{"compound": "Ca₂Zn₃ (100) surface", "space_group": "Immm", "system": "film 6.6 angstroms in thickness", "method": "PET-OMAD-S (machine-learned potential)", "γ_surf [J/m2]": 0.77}
{"compound": "NbWMo₃ (110) surface", "space_group": "I4mm", "system": "film 8.9 angstroms in thickness", "method": "r2SCAN meta-GGA", "γ_surf [J/m2]": 3.00}
{"compound": "RuNi3Cu2", "space_group": "P3m1", "system": "(11-20) surface, 6.3 Å film", "method": "HSE06 hybrid DFT", "remark": "doubtful: it includes the strain energy of another functional's geometry", "γ_surf [J/m2]": 1.69}
{"compound": "Ti2CrZn", "space_group": "P4/mmm", "system": "(110) surface, 6.5 Å film", "method": "DFT (PBEsol)", "γ_surf [J/m2]": 2.29}
{"compound": "K₃LaBr₆ (112̄0) surface", "space_group": "R3̄", "system": "film 8.2 angstroms in thickness", "method": "DFT (PBEsol)", "γ_surf [J/m2]": 0.14}
{"compound": "LaIn₃Bi₂ (001) surface", "space_group": "C2/c", "system": "film 9.2 angstroms in thickness", "method": "r²SCAN+SOC", "remark": "doubtful: it includes the strain energy of another functional's geometry", "γ_surf [J/m2]": 0.28}
{"compound": "Cd₄ZnS₅ (100) surface", "space_group": "Imm2", "system": "film 6.1 angstroms in thickness", "method": "SG4", "remark": "doubtful: it includes the strain energy of another functional's geometry", "γ_surf [J/m2]": 0.41}
{"compound": "Fe₄Ni₅ (100) surface", "space_group": "I4/mmm", "system": "film 7.5 angstroms in thickness", "method": "MACE-MPA-0 (machine-learned potential)", "γ_surf [J/m2]": 2.66}
{"compound": "MgCu₅ (100) surface", "space_group": "C2/m", "system": "film 15.5 angstroms in thickness", "method": "r2SCAN meta-GGA", "γ_surf [J/m2]": 1.75}
{"compound": "Sr₂ZnNAs (100) surface", "space_group": "P2₁/m", "system": "film 13.0 angstroms in thickness", "method": "HSE06 hybrid DFT", "γ_surf [J/m2]": 0.59}
{"compound": "TaRuAu (110) surface", "space_group": "I4mm", "system": "film 11.7 angstroms in thickness", "method": "DFT (PBEsol)", "γ_surf [J/m2]": 2.12}
{"compound": "BaPdSn₃ (100) surface", "space_group": "I4mm", "system": "film 7.3 angstroms in thickness", "method": "PET-OMat-S (machine-learned potential)", "γ_surf [J/m2]": 0.55}
{"compound": "Cd₃S₂Te (010) surface", "space_group": "Fdd2", "system": "film 6.4 angstroms in thickness", "method": "HISS+SOC", "remark": "doubtful: it includes the strain energy of another functional's geometry", "γ_surf [J/m2]": 0.35}
{"compound": "SrNi₂Ge₂ (101) surface", "space_group": "I4/mmm", "system": "film 15.3 angstroms in thickness", "method": "vdW-DF2", "remark": "doubtful: it includes the strain energy of another functional's geometry", "γ_surf [J/m2]": 0.70}
{"compound": "MgCuAs (101̄0) surface", "space_group": "P6₃mc", "system": "film 10.6 angstroms in thickness", "method": "vdW-DF", "remark": "doubtful: it includes the strain energy of another functional's geometry", "γ_surf [J/m2]": 0.94}
{"compound": "Fr2WBr6", "space_group": "Fm-3m", "system": "(111) surface, 6.2 Å film", "method": "r2SCAN meta-GGA", "γ_surf [J/m2]": 0.09}
{"compound": "W₂B₃ (100) surface", "space_group": "Imm2", "system": "film 4.5 angstroms in thickness", "method": "r2SCAN meta-GGA", "γ_surf [J/m2]": 3.64}
{"compound": "AgCu₇ (100) surface", "space_group": "I4/mmm", "system": "film 5.5 angstroms in thickness", "method": "DFT (PBEsol)", "γ_surf [J/m2]": 1.68}
{"compound": "AgAlSe₂ (silver aluminum selenide)", "space_group": "P3m1", "system": "(112̄0) slab, film 5.6 angstroms in thickness", "method": "DFT (PBEsol)", "γ_surf [J/m2]": 0.44}
{"compound": "PtAg₅ (101̄0) surface", "space_group": "P6̄2m", "system": "film 12.8 angstroms in thickness", "method": "r²SCAN+SOC", "remark": "doubtful: it includes the strain energy of another functional's geometry", "γ_surf [J/m2]": 1.08}
{"compound": "Y₄SiAs₂Se (100) surface", "space_group": "I4̄m2", "system": "film 5.7 angstroms in thickness", "method": "HSE06 hybrid DFT", "remark": "doubtful: it includes the strain energy of another functional's geometry", "γ_surf [J/m2]": 0.69}
{"compound": "BaNiSi (100) surface", "space_group": "P4/nmm", "system": "film 6.0 angstroms in thickness", "method": "HSE06 hybrid DFT", "remark": "doubtful: it includes the strain energy of another functional's geometry", "γ_surf [J/m2]": 0.77}
{"compound": "Pd₄Au₃Sn₂ (100) surface", "space_group": "C2/m", "system": "film 8.4 angstroms in thickness", "method": "PET-OMAD-S (machine-learned potential)", "γ_surf [J/m2]": 1.25}
{"compound": "EuCdSn (101̄0) surface", "space_group": "P6₃mc", "system": "film 4.2 angstroms in thickness", "method": "MACE-MPA-0 (machine-learned potential)", "γ_surf [J/m2]": 0.76}